1. wurtzite-type Al$_{0.67}$Sc$_{0.33}$N with boron substituted on 16.7% of the cation sites, (0001)-oriented film at -2% biaxial strain, single Al$_{24}$Sc$_{16}$B$_{8}$N$_{48}$ special quasirandom structure: DFT (PBEsol) (remark: not checked against measurements) lattice parameter a 3.158 Å, lattice constant c 4.934 Å
2. CH$_{3}$CH$_{2}$OH* dissociation to CH$_{2}$CH$_{2}$OH* + H* at the (111) surface of copper: RPBE//rev-vdW-DF2 (remark: not checked against measurements) ΔE$_{r}$ (each adsorbed species calculated separately) 1.06 eV
3. InGaZnO$_{4}$ (IGZO) (P2/m, No. 10), Hf substitutional on In neighboring a vacant O site (Hf$_\text{In}$–Va$_\text{O}$), ordered cation arrangement, In site coordinated by 6 O (mean bond 2.19 Å), O site coordinated by 1 Ga + 3 In (mean bond 2.15 Å), magnetization 1 μB in the +2 charge state and 0 μB in the +1 charge state, metastable geometry in the +1 charge state: DD-r²SCAN (remark: one charge is never the lowest (negative U); the pair isn't bound at some charges; such values missed their lab check) relaxation energy in charge state +2, from the equilibrium geometry of charge state +1 1.16 eV, Huang–Rhys factor on the q = +2 potential energy surface, starting from the q = +1 structure 51, effective phonon energy ħΩ in charge state +2, along the +2/+1 configuration coordinate 19 meV, relaxation energy in charge state +1, from the equilibrium geometry of charge state +2 0.87 eV, Huang–Rhys factor on the q = +1 potential energy surface, starting from the q = +2 structure 34, effective phonon energy ħΩ in charge state +1, along the +2/+1 configuration coordinate 20 meV
4. CHC(CF$_{3}$)O* dissociation to CC(CF$_{3}$)O* + H* at the (0001) surface of ruthenium: r²SCAN+rVV10//rev-vdW-DF2 (remark: not checked against measurements) ΔE$_{r}$ (each adsorbed species calculated separately) -0.21 eV
5. the gas-phase dissociation InH3(NCMe)⁻ (in loosely held pieces) → InH2(NCMe)⁻ (as loosely held pieces) + H, NCMe: acetonitrile: ωB97M-V//ωB97X-D3(BJ) (remark: not checked against measurements) dissociation energy (T = 0 K) 2.17 eV
6. Mg-substituted m-phase Hf$_{0.5}$Zr$_{0.5}$O$_{2}$ (P21/c) with a Mg cation fraction of 3.12% and a compensating O-vacancy fraction of 1.56%, Zr$_{16}$Hf$_{15}$MgO$_{63}$ SQS supercell, one configuration, matched to the polar phase's (111) plane at 0% biaxial strain, own lowest-energy orientation: DFT (PBEsol) (remark: not checked against measurements; the monoclinic phase is strongly distorted) smallest of the three pseudocubic lattice parameters 5.067 Å, intermediate pseudocubic lattice constant 5.170 Å, longest pseudocubic lattice constant 5.382 Å
7. second intermediate in the aqueous cleavage of the Si-O bond of Si(OH)3-OH by HF, 2 further explicit waters, etchant at 1 mol/L, associative path; at this point: adduct: B3LYP-D4/C-PCM Si-O bond distance (bond to the leaving group) 1.897 Å, silicon–fluorine distance in the new bond 1.701 Å, angle between the newly formed bond and the leaving-group bond 178 deg
8. amorphous In-Ga-Zn-O (In:Ga:Zn = 1:3:6), Zn atom (bonded to 4 O; 3.75 Å from the defect) at an O vacancy (charge 0; the missing O was bonded to 1 In and 2 Zn; nearest metals Zn at 1.6 Å, Zn at 1.7 Å, In at 1.9 Å, Zn at 3.0 Å and Zn at 3.0 Å): LAK on r²SCAN geometries (remark: such values missed their lab check; a learned potential made the glass; the sign means little, as η is near 1) ⁶⁷Zn quadrupole coupling constant (C_Q) -13.8 MHz
9. bilayer of WSSe (Se-W-S from the bottom) on WSe2 in AbA AbA stacking, stacking order: bottom → top, anions: uppercase, in-plane lattices: strained to match: rev-vdW-DF2 (remark: not checked against measurements; sensitive to the choice of valence shells) total energy referenced to the AbA BcB-stacked structure 68.88 meV per unit cell, vertical separation between the closest atomic planes of neighboring layers 3.800 Å
10. Te-substituted ZrO$_{2}$ (monoclinic, P21/c) with a Te cation fraction of 3.12%, fully relaxed Zr$_{31}$TeO$_{64}$ supercell, one special quasi-random structure: HSE06 on r²SCAN+rVV10 geometries (remark: not checked against measurements) E − E_Pca2_1 -65.6 meV per formula unit
11. wurtzite GaN (P63mc), W migration by the interstitial mechanism, path: the lowest for long-range travel within one plane, charge +2: DFT (r2SCAN) (remark: a rival form or path lies close; not checked against measurements) pressure derivative of the migration barrier, dE_m/dP 0.5 Å3
12. distorted form of the adsorbate-free c-TaN(100) surface, O atom (bonded to H and C, and to Ta of the surface; donating an H bond to O) of intact adsorbed acetylacetone (enol), adsorption density 0.65 nm⁻²: PBEsol ΔSCF on r²SCAN+rVV10 geometries (remark: not checked against measurements; the thin slab distorts; the surface is metastable, as it has a lower form; the slab is probably too thin, so it may be 0.4 eV off; at best metastable, as a reacted form is lower) core-level O 1s binding-energy shift (relative to O bonded to H and C in gaseous Hacac, after adding the adsorbate-free surface's work function) -2.11 eV
13. Ba atom dissolved interstitially in amorphous Si$_{3}$N$_{4}$, q = +2, midgap Fermi level, mean over the most stable site in each supercell: PBEsol on r²SCAN geometries (remark: not checked against measurements; a learned potential made the glass; the guest binds to a flaw of the glass in some cells) insertion energy relative to bulk Ba -0.98 eV, insertion energy relative to an isolated Ba atom -3.09 eV
14. pristine W(110), reaction [C2H5S]* + HfCl4 → Cl* + [C2H5S]HfCl3* at a full inhibitor layer of diethyl sulfide (bound by Et2S → C2H5S* + C2H5*; 2.7 per nm²), lateral cell area: 1.48 nm²: optB88-vdW//r²SCAN+rVV10 (remark: not checked against measurements; the separated products may be too high) overall reaction energy, separated reactants to separated products 1.57 eV
15. m-zirconia, Li substitutional on Zr (Li$_\text{Zr}$), overall spin moment 1 μB when the defect charge is 0, 0 μB when it is -1: DD-r²SCAN + one-dimensional multiphonon theory with HSE06 coupling (remark: the host also self-traps holes; from an extrapolated curve; near or past the s-wave limit, so it only shows fast capture; such values missed their lab check badly, and real capture can be far faster) hole trapping cross-section at 300 K, direct multiphonon mechanism, trap charge -1 before capture 3e-13 cm²
16. SrTiO$_{3}$ (perovskite, 8 f.u. cell, 4 Ca in place of Sr), 1 SQS cell, (110) film, biax. strain +2%, sp. gr. P1, a$_{pc}$ ≤ b$_{pc}$: r²SCAN+rVV10 (remark: not checked against measurements; for one orientation of the dopants) lattice parameter a 3.848 Å, unit-cell dimension b 3.923 Å, lattice parameter c 3.945 Å, V/Z 59.53 Å3
17. electron-induced cleavage of a free ZrCl$_{3}$(NCO) molecule into neutral ZrCl$_{3}$, the NCO⁺ fragment ion and 2 outgoing electrons: B2GP-PLYP-D3(BJ)//ωB97X-D3(BJ) (remark: not checked against measurements) E$_{th}$ (thermochemical, 0 K) 16.92 eV
18. Hf$_{0.5}$Zr$_{0.5}$O$_{2}$:Dy (Pca2₁, 18.8% cation-site substitution, 4.69% of O sites vacant for charge balance), σ = 0, Hf$_{13}$Zr$_{13}$Dy$_{6}$O$_{61}$ SQS (one configuration), monodomain, direction 1 = longest axis, direction 3 = +P defined from the fluorite structure: DFT (PBEsol) (remark: not checked against measurements; the polar phase is strongly distorted; a more distorted form of the stress-free polar phase is lower) C11 298 GPa, C22 368 GPa, C33 351 GPa, C23 129 GPa, C13 96 GPa, C12 130 GPa
19. rutile tin dioxide (P4$_{2}$/mnm, No. 136), La substitutional on Sn (La$_\text{Sn}$): DD-RSH-CAM minimum La–O interatomic distance in charge state +1 2.19 Å, distance of the La atom from the lattice site, charge +1 0.53 Å, minimum La–O interatomic distance in charge state 0 2.22 Å, distance of the La atom from the lattice site, charge 0 0.30 Å, minimum La–O interatomic distance in charge state -1 2.28 Å, distance of the La atom from the lattice site, charge -1 0.11 Å
20. V_O in a-In-Ga-Zn-O (In:Ga:Zn = 5:1:6), structure 7, 162 atoms per cell: r²SCAN + transition-state theory (remark: a learned potential made the glass; not checked against measurements; corrected for the glass's own relaxation) E$_{a}$ of defect diffusion in charge state +2, 100–400 °C 1.14 eV, log10 of the pre-exponential factor of the diffusion coefficient in cm²/s, q = +2, from 100 to 400 °C -1.7
21. gaseous Ti(NMe2)2(OH)⁻, singlet, anion of: bis(dimethylamido)(hydroxo)titanium: ωB97X-D3(BJ) (remark: a ground state's spin is unsure) Ti–N distance (center to ligand) 1.981 Å, r(Ti-O) 1.908 Å, θ(N–Ti–N) 116 deg, min ∠N-Ti-O 120 deg, maximum bond angle θ(N-Ti-O) 123 deg
22. V$_{2}$GaC MAX phase, cell and coordinates from the r²SCAN meta-GGA: r²SCAN + Boltzmann transport with a constant relaxation time (remark: this method missed its lab check on Hall coefficients for a constant mean free path) weak-field ordinary Hall coefficient at 295 K with the magnetic field along the a axis -3.35 ×10⁻¹⁰ m³/C, ordinary weak-field Hall coefficient at 295 K with the field along the c axis (negative for electron-like carriers) 0.033 ×10⁻¹⁰ m³/C, ordinary ⟨R$_{H}$⟩ (295 K, B → 0, orientation average) -2.22 ×10⁻¹⁰ m³/C
23. the gas-phase dissociative electron attachment e⁻ + IF7 → IF6⁻ + F: B2GP-PLYP-D3(BJ)//ωB97X-D3(BJ) (remark: not checked against measurements) E$_{th}$ (thermochemical, 0 K) -3.89 eV
24. V_O in a-In-Ga-Zn-O (In:Ga:Zn = 2:3:1), mean across samples: r²SCAN + transition-state theory (remark: a learned potential made the glass; not checked against measurements) log₁₀ D$_{q}$ (cm² s⁻¹), q = +2, at 100 °C -22.1, log₁₀ D$_{q}$ (cm² s⁻¹), q = +2, at 200 °C -17.7, log₁₀ D$_{q}$ (cm² s⁻¹), q = +2, at 300 °C -14.9, log₁₀ D$_{q}$ (cm² s⁻¹), q = +2, at 400 °C -12.9
25. amorphous indium zinc oxide with an atomic In:Zn ratio of 5:1, O atom (bonded to 3 In and 1 Zn; to 2 In and 1 Zn without the defect; 3.71 Å from the defect) at an O vacancy (charge 0; the missing O was bonded to 4 In; nearest metals In at 2.1 Å, In at 2.2 Å, In at 2.6 Å, In at 2.7 Å and Zn at 3.3 Å): DFT (r2SCAN) (remark: such values missed their lab check; a learned potential made the glass; the structure isn't a minimum in HSE06) C_Q (e²qQ/h) of ¹⁷O 3.12 MHz, quadrupolar asymmetry parameter η$_{Q}$ 0.37
26. antipolar orthorhombic (Pbca) HfO2 with Ce on 6.25% of the cation sites, with the dopants filling adjacent cation planes in turn, normal to the polar phase's b axis, stress-free, Hf30Ce2O64 cell: r²SCAN+rVV10 cell volume normalized per cation site 33.37 Å3
27. (101) face of α-cristobalite (SiO$_{2}$) bearing 4.9 single silanols (≡Si–OH) per square nanometre, reaction O-H* + SiH2(NHtBu)2 → O-SiH(NHtBu)2* + H2 (first ligand exchange), periodic cell with a 1.63 nm² cross section: r²SCAN+rVV10 vibrational zero-point contribution to the energy barrier from the adsorbed state -0.09 eV, zero-point energy correction to the transition-state energy relative to the separated reactants -0.07 eV, zero-point energy correction to the adsorption energy before reaction 0.02 eV, ΔE$_{ZPE}$ of reaction, separated products minus separated reactants -0.20 eV
28. Ni substituting for Si at the Σ11 (113)[1$\bar{1}$0] symmetric tilt grain boundary in fluorite CoSi$_{2}$, solute coverage 1.07 atoms/nm²: LAK + Landauer transport (remark: the same calculation in r2SCAN missed its lab check on pure metals' clean boundaries; may not be converged) segregation-induced change in GB specific resistance -0.36 fΩ m², RA product 1.70 fΩ m², mean electron reflectance 57.5 %, specific Landauer conductance (per unit area) 0.3379 ×10¹⁵ S/m²
29. atomic O adsorbed on fluorinated wurtzite ZnO(0001), with 5.6 bridging F per nm², 0.92/nm² coverage: r²SCAN+rVV10 (remark: the slab has an unscreened polarization field; a bond of the surface opens) net QTAIM charge of the adsorbate -0.68 e, vacuum energy level shift on adsorption 0.06 eV, adsorbate spin magnetic moment from Hirshfeld partitioning (absolute value) 0.00 μ_B
30. gaseous TaCl4(OEt), name: tetrachloro(ethoxo)tantalum: binary-encounter-Bethe (BEB) theory on Hartree-Fock orbitals with an ωB97M-V threshold (remark: not checked against measurements; Hartree-Fock's electronic state may differ from DFT's) k$_{iz}$ (Maxwellian, T$_{e}$ = 2 eV) 2.6e-16 m³/s, k$_{iz}$ (Maxwellian, T$_{e}$ = 3 eV) 2.8e-15 m³/s, k$_{iz}$ (Maxwellian, T$_{e}$ = 5 eV) 2.3e-14 m³/s, k$_{iz}$ (Maxwellian, T$_{e}$ = 10 eV) 1.4e-13 m³/s
31. the reaction Mo(HBr)(NH2)Br2* → Mo(NH2)Br2* + HBr* on Mo/N-terminated β-Mo2N(001): r²SCAN+rVV10//rev-vdW-DF2 (remark: the same calculation in rev-vdW-DF2 missed its lab check) activation barrier relative to the adsorbed reactant 0.46 eV
32. Au$_{2}$ScAl (Fm$\bar{3}$m, No. 225): RPBE (remark: not checked against measurements; the lattice has imaginary phonons at 295 K in one or more functionals) Sharvin conductance per unit area through the (001) plane 0.677 ×10¹⁵ S/m², Sharvin conductance per unit area through the (110) plane 0.702 ×10¹⁵ S/m², Sharvin conductance per unit area through the (111) plane 0.745 ×10¹⁵ S/m², direction-averaged specific Sharvin conductance 0.709 ×10¹⁵ S/m²